First-principles data

Calculations on intermetallic CaY2Cu9 (No. 166) with r2SCAN yield a principal component of the electric field gradient at the calcium site of 2.72 ×10²¹ V/m², an asymmetry parameter η of the Ca EFG tensor of 0.00, a magnitude of the Ca quadrupole coupling constant of 2.68 MHz, a highest-frequency Ca NQR line of 0.575 MHz, a principal component of the electric field gradient at the yttrium site of -0.09 ×10²¹ V/m² and an asymmetry parameter η of the Y EFG tensor of 0.00.
With r²SCAN+rVV10, we obtain for Cs3Y3HfS8 (cesium yttrium hafnium sulfide) (No. 166) an electron effective mass m* of 0.57 m_e.
With r²SCAN+U, we obtain for Mn2ZrF8 (manganese zirconium fluoride) (No. 12) an electron effective mass m* of 13.00 m_e.
With r²SCAN+rVV10, we obtain for C4H12O3Si (No. 14) a number of electrons in occupied 2p states per O atom of 4.8 and a centroid of the occupied O 2p PDOS (E_VBM = 0) of -3.35 eV.
With r2SCAN, we obtain for intermetallic LaYAu2 (No. 38) (remark: metallic, and in good metals electrons carry most of the heat) a ratio of bulk to shear moduli (K/G) of 3.90, a longitudinal speed of sound of 3.25 km/s, a transverse acoustic velocity of 1.42 km/s, an average speed of sound of 1.61 km/s, a Debye characteristic temperature of 162 K and a minimum phonon thermal conductivity of 0.39 W/(m K).
Calculations on Pd8In2Se (palladium indium selenide) (No. 71) with r2SCAN yield a mean Bader charge on palladium atoms of -0.19 e, a mean Bader charge on indium atoms of 0.82 e and a mean Bader charge on selenium atoms of -0.12 e.
With r2SCAN, we obtain for Ti2CS (No. 194) a bulk modulus K of 189 GPa. In the lab, it shows a bulk modulus of 191 GPa (powder, 298 K, high-pressure XRD).
With r2SCAN, we obtain for CaB12 (Fm-3m) a reflectance (λ = 450 nm) of 35 %, a reflectance (λ = 550 nm) of 35 %, a reflectance (λ = 633 nm) of 38 % and a reflectance (λ = 650 nm) of 39 %.
With r2SCAN, we obtain for intermetallic ScZrAg (No. 12) a real dielectric function ε1(633 nm) of -4.9 and an ε2 at 633 nm of 23.
Calculations on Ba2YAmO6 (barium yttrium americium oxide) (No. 225) with r²SCAN shifted to the HSE06 gap yield a photon energy hν at the 10 per micron onset of direct absorption of 4.34 eV, a 589 nm absorption coefficient due to k-conserving transitions of 0.00 per μm and an ideal PCE at 0.5 μm absorber thickness (direct transitions only) of 1.0 %.
With r2SCAN, we obtain for Rh5Zn2SnB2 (rhodium zinc tin boride) (No. 127) a formation energy of -0.4 eV/atom.
Calculations on C5H7NO (P21/c) with r²SCAN+rVV10 yield an energy above the convex hull of 124 meV/atom, a cohesive energy (E_coh) of 4.73 eV/atom and a crystallographic density Dx of 1.37 g/cm^3.
With r2SCAN, we obtain for intermetallic Ni2IrZn (No. 25) a second-order elastic constant C44 of 31.4 GPa, a second-order elastic constant C55 of 109 GPa and a second-order elastic constant C66 of 92.0 GPa.
Calculations on Ba7H12Cl2 (No. 174) with r2SCAN yield an electron effective mass mn* (density of states) of 4.3 m_e, a 300 K effective density of conduction-band states NC of 2.2e+20 cm^-3, an E_CB2 − E_CB1 of 0.04 eV, a valence-band hole effective mass of 3.7 m_e, a valence-band density-of-states effective mass of 6.7 m_e and a Nv at room temperature of 4.4e+20 cm^-3.
With r2SCAN, we obtain for intermetallic CaLa4Sn15 (No. 123) a ρλ figure of merit along the worst transport axis of 12.6 ×10⁻¹⁶ Ω m².
With r2SCAN, we obtain for Cu2NiPS4 (No. 82) a principal component of the electric field gradient at the nickel site of -13.3 ×10²¹ V/m², an asymmetry parameter η of the Ni EFG tensor of 0.15, a magnitude of the Ni quadrupole coupling constant of 52.1 MHz, a highest-frequency Ni NQR line of 26.1 MHz, a principal component of the electric field gradient at the phosphorus site of -0.57 ×10²¹ V/m² and an asymmetry parameter η of the P EFG tensor of 0.06.